Simulation summary

r2SCAN gives Sb incorporated on the Pt sublattice (SbPt) in alpha-diplatinum silicide (1 out of 16) a density of states within about 0.4 eV of the Fermi energy of 0.355 states/eV per atom. HSE06 gives La4AgIn in #123 a density of states within about 0.2 eV of the Fermi energy of 0.935 states/eV per atom. PBEsol predicts that Sr3Al2O6 (tristrontium aluminate) in #139 has a bulk modulus K of 131 GPa. PBEsol gives Au incorporated on the Pt sublattice (AuPt) in SrPt2GaAl in #119 (1 out of 10) a substitution energy E_sub of 0.65 eV. r2SCAN+SOC gives the BaInAs(100) surface in #62 (7.8 Å thick film) (remark: doubtful) a density of states within about 0.2 eV of the Fermi energy of 0.373 states/eV per atom. N12 gives TaV3Pt8Ni4 in #23 a net magnetic moment μ of 0.00 Bohr magnetons per atom. PBEsol predicts that vanadium incorporated on the Cu sublattice (site 1 of 2) in kesterite copper zinc tin selenide (1 out of 8) (remark: doubtful: the moment doesn't fit the electron count, so bands are partly filled on this k-mesh) has a M_tot per cell of 2.442 Bohr magnetons and a largest local magnetic moment (spin contribution) of 2.035 Bohr magnetons. LDA gives ZrCu9Zn2 in C2/m a density of states within about 0.4 eV of the Fermi energy of 0.477 states/eV per atom. PET-MAD-S 1.6 (machine-learned potential) gives Cs incorporated on the Ba sublattice (CsBa) in Ba2IrGaN in #123 (1 out of 12) a substitution energy E_sub of 1.84 eV. HSE06 gives the (11-20) surface of Co2NiAl3 in P3m1 (4.0 Å film) a work function φ of 4.31 eV. N12-SX gives a sheet of RhPoAt in C2/m (3 layers) a computed min. direct gap of 1.126 eV. r2SCAN+D3(BJ) gives ordered In0.5Ga0.5S in #12 a formation enthalpy of -0.76 eV/atom. r2SCAN+SOC gives a neutral vacancy on the Sn sublattice (VSn) in ScZnSn in #62 (periodic cell with 24 atoms) a density of states within about 0.4 eV of the Fermi energy of 0.515 states/eV per atom. PBEsol predicts that the (11-20) surface of IrRhZn4Si2 in P-6m2 (10.1 Å film) (remark: doubtful: the cell's symmetry or starting geometry may have kept it from a lower structure) has a work function φ of 4.85 eV. HSE06 predicts that the (110) surface of Co5GaAl4 in P4/mmm (4.0 Å film) (remark: doubtful) has a density of states within about 0.2 eV of the Fermi energy of 0.184 states/eV per atom and a DOS spin polarization near E_F of 6.06 %. r2SCAN gives Sc2In10CN11 in #1 a computed largest E_g near the Fermi energy of 0.752 eV and a computed energy separation between the highest filled and lowest empty states of 0.752 eV. EAM (force field) predicts that Fe3Ni2Pt4 in #44 has a mean atomic volume of 12.5 A^3/atom. HSE12s gives VSe5 in #63 a DOS spin polarization near E_F of 53.72 % and a largest local magnetic moment (spin contribution) of 1.561 Bohr magnetons. r2SCAN gives the Ru3Ir3Co(11-20) surface in #160 (4.0 Å thick film) (remark: doubtful) a surface energy γ of 2.92 J/m^2. RPA@r2SCAN gives ordered PbSi0.5Ge0.5O3 in #225 a formation enthalpy of -1.77 eV/atom. HSE06 gives the Ta2MoSi2(100) surface in #127 (13.1 Å thick film) a work function φ of 4.59 eV. SevenNet-l3i5 (machine-learned potential) predicts that Fe substituting for Ni (next to 1 Co, 1 Ge, 7 Ni and 4 Si) in CoNi7Si2Ge2 in Pm (1 in 14) has a substitution energy E_sub of 0.48 eV. TASK gives RhPd5 in P4/mmm a density of states within about 0.2 eV of the Fermi energy of 1.850 states/eV per atom. rev-vdW-DF2 predicts that the ordered Hf0.5Zr0.5TaSi(100) surface in #107 (5.7 Å thick film) has a density of states within about 0.2 eV of the Fermi energy of 1.147 states/eV per atom.